DFT results

titanium niobium selenide TiNbSe in P4/nmm, 2D sheet, 1 layer
functional: r2SCAN+rVV10
enthalpy of formation: -0.8 eV per atom

SbAs3P12 in R3m
functional: HSE06+D3(BJ)
remark: doubtful: it includes the strain energy of another functional's geometry
enthalpy of formation: 0.2 eV per atom

Sn2Ga6Cu3Ca3Si in C2
functional: DFT (PBEsol)
enthalpy of formation: -0.4 eV per atom

Ca3Ba3As4P2 in R32
functional: r2SCAN meta-GGA
enthalpy of formation: -1.3 eV per atom

InAu2SnBi in C2/m
functional: MACE-MPA-0 (machine-learned potential)
enthalpy of formation: -0.1 eV per atom

barium zinc titanium selenide BaZnTiSe4 in P4/nbm
functional: DFT-LDA
remark: doubtful: it includes the strain energy of another functional's geometry
enthalpy of formation: -1.3 eV per atom

intermetallic CoPt3Al4 in Im-3m
functional: DFT (PBEsol)
enthalpy of formation: -0.8 eV per atom

ordered Sr0.5Ca0.5RhGe in P4mm
functional: r2SCAN meta-GGA
enthalpy of formation: -0.8 eV per atom